| Formula | Symmetry | Case | Functional | Remark | Result |
|---|---|---|---|---|---|
| LaCaBi | I4/mmm, tetragonal | - | DFT (PBEsol) | - | electronic DOS in a window of about ±0.2 eV centered on the Fermi energy 0.871 states/eV per atom |
| NiAs-type MoN | P63/mmc | - | r2SCAN meta-GGA | - | electronic DOS in a window of about ±0.2 eV centered on the Fermi energy 0.443 states/eV per atom; avg. Fermi velocity vF 7.304 10⁵ m/s |
| AuInO2 | R-3m, rhombohedral | on the lattice of AgInO2 | DFT (PBEsol) | - | electronic DOS in a window of about ±0.2 eV centered on the Fermi energy 0.186 states/eV per atom; avg. Fermi velocity vF 2.057 10⁵ m/s; polycrystalline shear modulus in the Voigt-Reuss-Hill approximation 36.53 GPa; E_Hill 100.4 GPa; elastic modulus C11 170.6 GPa; elastic modulus C12 81.69 GPa |
| LuNi2Si2 | I4/mmm | on the lattice of HfNi2Si2 | DFT (PBE) | - | electronic DOS in a window of about ±0.2 eV centered on the Fermi energy 0.689 states/eV per atom; isotropically averaged Drude plasma energy 5.127 eV; in-plane Drude plasma frequency 4.474 eV; c-axis Drude plasma frequency 6.232 eV; ⟨ρλ⟩ (orientational average) 8.901 10⁻¹⁶ Ω m²; product of resistivity and electron mean free path in the ab plane 10.88 10⁻¹⁶ Ω m² |
| Pt3CoGeSi3 | Pm, monoclinic | on the lattice of Pt3PdGeSi3 | WC | - | electronic DOS in a window of about ±0.2 eV centered on the Fermi energy 0.316 states/eV per atom |
| Sn2VSe6 | - | sheet | PW91 | - | electronic DOS in a window of about ±0.2 eV centered on the Fermi energy 0.488 states/eV per atom; spin polarization around the Fermi energy 51.84 %; maximum atom-resolved spin moment 1.061 Bohr magnetons |
| AgGaSeTe | Cm, monoclinic | - | r2SCAN meta-GGA | - | electronic DOS in a window of about ±0.2 eV centered on the Fermi energy 0.358 states/eV per atom; avg. Fermi velocity vF 6.663 10⁵ m/s |
| TiMoCN | P3m1, trigonal | - | DFT (PBEsol) | - | electronic DOS in a window of about ±0.2 eV centered on the Fermi energy 0.362 states/eV per atom |
| CuS | F-43m, cubic | - | DFT (PBE) | - | electronic DOS in a window of about ±0.2 eV centered on the Fermi energy 0.863 states/eV per atom; avg. Fermi velocity vF 4.697 10⁵ m/s; polycrystalline shear modulus in the Voigt-Reuss-Hill approximation 17.04 GPa; E_Hill 47.83 GPa; elastic modulus C11 95.05 GPa; elastic modulus C12 76.48 GPa |
| PtSn4 | Ccce | - | vdW-DF-C09 | - | electronic DOS in a window of about ±0.2 eV centered on the Fermi energy 0.363 states/eV per atom |
| NbReS2Se2 | P-6m2, hexagonal | - | revTPSS | - | electronic DOS in a window of about ±0.2 eV centered on the Fermi energy 0.669 states/eV per atom; spin polarization around the Fermi energy 21.22 %; maximum atom-resolved spin moment 0.399 Bohr magnetons |
| HfZr2N3 | I4/mmm, tetragonal | -2% biaxial strain in the (100) plane | DFT (PBEsol) | - | electronic DOS in a window of about ±0.2 eV centered on the Fermi energy 0.296 states/eV per atom; energy relative to the unstrained structure 16.56 meV atom⁻¹; avg. in-plane stress (+ = tension) -11.65 GPa |
| AgGaTe2 | R3m, rhombohedral | - | RPBE+SOC | - | electronic DOS in a window of about ±0.2 eV centered on the Fermi energy 0.523 states/eV per atom; avg. Fermi velocity vF 6.095 10⁵ m/s |
| Mg5In | P-62m, hexagonal | +2.4% biaxial strain in the (0001) plane, other dimensions held | DFT (PBEsol) | doubtful | electronic DOS in a window of about ±0.2 eV centered on the Fermi energy 0.433 states/eV per atom |
| IrCu | P-6m2, hexagonal | +1.5% biaxial strain in the (0001) plane | DFT (PBE) | - | electronic DOS in a window of about ±0.2 eV centered on the Fermi energy 1.325 states/eV per atom; avg. Fermi velocity vF 2.739 10⁵ m/s; energy relative to the unstrained structure 8.323 meV atom⁻¹ |
| RuSi2 | Fm-3m, cubic | - | AM05 | - | electronic DOS in a window of about ±0.2 eV centered on the Fermi energy 0.730 states/eV per atom; avg. Fermi velocity vF 5.756 10⁵ m/s |
| Zr2Au2In | P4/mbm | - | BLYP | - | electronic DOS in a window of about ±0.2 eV centered on the Fermi energy 0.727 states/eV per atom |
| Cu | Fm-3m, cubic | - | WC+SOC | - | electronic DOS in a window of about ±0.2 eV centered on the Fermi energy 0.300 states/eV per atom; avg. Fermi velocity vF 10.84 10⁵ m/s |
| Pb2TiTaO6 | P4/mmm | - | DFT (PBE) | - | electronic DOS in a window of about ±0.2 eV centered on the Fermi energy 0.294 states/eV per atom; spin polarization around the Fermi energy 7.77 % |
| IrPtNi2Si4 | Pm, monoclinic | +1.2% biaxial strain in the (100) plane | RPBE | - | electronic DOS in a window of about ±0.2 eV centered on the Fermi energy 0.307 states/eV per atom |
| Ta2Nb3N5 | R-3m, rhombohedral | at 10 GPa | DFT (PBE) | - | electronic DOS in a window of about ±0.2 eV centered on the Fermi energy 0.443 states/eV per atom |
| Sr2IrO2S2 | I4/mmm, tetragonal | - | DFT (PBEsol) | doubtful | electronic DOS in a window of about ±0.2 eV centered on the Fermi energy 0.562 states/eV per atom |
| Cr4ZnSiC2 | P-6m2, hexagonal | - | r2SCAN meta-GGA | - | electronic DOS in a window of about ±0.2 eV centered on the Fermi energy 0.587 states/eV per atom |
| TiNbAlC | P-3m1, trigonal | +1.5% biaxial strain in the (0001) plane | SCAN | - | electronic DOS in a window of about ±0.2 eV centered on the Fermi energy 0.303 states/eV per atom |